Computed values

## tetragonal Mn$_4$Ni$_5$Cu$_6$Al (space group #123)
r²SCAN results
formation enthalpy: -0.13 eV per atom

## orthorhombic CuGeO3 (space group Pmma)
r2SCAN+U+rVV10 results
formation enthalpy: -1.45 eV per atom

## monoclinic CaAlC$_2$ (space group #12)
r2SCAN+rVV10 results
formation enthalpy: -0.23 eV per atom

## hexagonal LiSc$_2$GaH$_2$ (space group #194)
GGA-PBEsol results
formation enthalpy: -0.35 eV per atom

## cubic Cu$_{16}$Be$_3$Al$_2$ (space group #225)
r²SCAN results
formation enthalpy: -0.05 eV per atom

## cubic CuZn (space group #198)
r²SCAN results
formation enthalpy: -0.05 eV per atom
observed: CuZn (β′, Pm-3m): formation enthalpy = -23.45 kJ/mol (298 K)

## Cu3GaO6 (space group Ia-3)
r²SCAN results
formation enthalpy: -0.88 eV per atom

## tetragonal BaTi$_2$As$_2$ (space group #139)
r²SCAN results
formation enthalpy: -1.08 eV per atom

## La2Cu2O5 (space group Pnma)
r2SCAN+U results
formation enthalpy: -2.42 eV per atom

## HgSc5Cr5F30 (space group Amm2)
r2SCAN+U results
formation enthalpy: -3.53 eV per atom

## trigonal Y$_2$SiI$_2$ (space group #164)
r²SCAN results
formation enthalpy: -1.35 eV per atom

## triclinic NiCr$_2$ZrO$_6$ (space group #2)
r2SCAN+U+rVV10 results
formation enthalpy: -2.54 eV per atom

## triclinic Be$_3$Sb$_2$P$_4$ (space group #2)
r2SCAN+rVV10 results
formation enthalpy: -0.24 eV per atom

## monoclinic NaCaGd$_2$Y$_3$O$_5$Br$_2$Cl$_4$ (space group #8)
r²SCAN results
formation enthalpy: -2.96 eV per atom

## trigonal CsFe$_3$W$_2$O$_{11}$ (space group #150)
r2SCAN+U results
formation enthalpy: -1.88 eV per atom

## hexagonal Ba$_6$Hf$_3$TaMoTcO$_{18}$ (space group #186)
r²SCAN results
formation enthalpy: -3.23 eV per atom

## monoclinic Nb$_4$Si (space group #12)
r²SCAN results
formation enthalpy: -0.34 eV per atom

## tetragonal TiTa$_2$AgZnSn$_2$Ge (space group #75)
r²SCAN results
formation enthalpy: -0.12 eV per atom

## CuSc3O6 (space group R-3)
r²SCAN results
formation enthalpy: -3.01 eV per atom

## MgCoO3 (space group P-1)
r2SCAN+U results
formation enthalpy: -1.76 eV per atom

## rhombohedral V$_3$Mn$_4$Ga (space group #166)
r²SCAN results
formation enthalpy: -0.28 eV per atom

## orthorhombic LuCuO$_3$ (space group #62)
r2SCAN+U results
formation enthalpy: -2.26 eV per atom

## Co2Pd4P (space group P4/mmm)
r²SCAN results
formation enthalpy: -0.20 eV per atom

## chalcopyrite ZnSiP$_2$
LAK results
formation enthalpy: -0.44 eV per atom
observed: formation enthalpy = -123.9 kJ/mol

## Li2MgTi3Sb2Te3 (space group R3m)
r²SCAN results
formation enthalpy: -0.77 eV per atom

## rhombohedral Ni$_3$(PO$_4$)$_2$ (space group #166)
r2SCANh results
formation enthalpy: -2.02 eV per atom

## Al2VO4 (space group Pmmn)
r2SCAN+U results
formation enthalpy: -3.01 eV per atom

## hexagonal LaPdSn (space group #189)
r²SCAN results
formation enthalpy: -0.98 eV per atom

## triclinic Ru$_2$O$_3$(SO$_3$) (space group #2)
r2SCAN+rVV10 results
formation enthalpy: -1.12 eV per atom

## orthorhombic KMo$_3$Si$_2$O$_9$ (space group #40)
r²SCAN results
formation enthalpy: -2.33 eV per atom

## Ti2Ga2N (space group P-3m1)
r²SCAN results
formation enthalpy: -1.04 eV per atom

## tetragonal TaFe$_2$Rh (space group #123)
r²SCAN results
formation enthalpy: -0.25 eV per atom